Computed values

Within r2SCAN+rVV10, a cluster of 6 Pd atoms on a WSe2 monolayer (most favorable lying-down configuration) is found to have a min. d(Pd–Pd), intracluster of 2.74 Å, a d_min(Se_surf) of 2.39 Å, a net Bader charge of the cluster of -0.08 e, a ms of the cluster (Hirshfeld, net) of 0.0 Bohr magnetons and a cluster/support interaction energy with the isolated cluster kept at its adsorbed geometry (positive for attraction) of 6.46 eV.
the gas-phase reaction RuF3 + NH3 → RuF2(NH2) + HF was studied in r2SCAN-D4//PBE0-D3(BJ) (remark: not checked against measurements; a ground state's spin is unsure), where its 298 K reaction enthalpy equals -11.1 kJ mol⁻¹.